formula; symmetry; system; method; DOS within ~0.4 eV of EF [states/eV per atom]
TiSi2NbC4; P3m1; neutral Nb vacancy, 32-atom cell; optB88-vdW; 0.181